[r2SCAN+rVV10] (2×2) reconstruction of clean GaAs(111)B, neutral S atom on As's site, surface supercell of 1.66 nm² (remark: this method missed its lab check; includes a rearrangement of the surface): segregation energy from the fifth atomic layer to an adatom's place (negative if favourable) = -0.01 eV, segregation energy from the fifth atomic layer to the top atomic layer (a site that bears an adatom) (negative if favourable) = -0.59 eV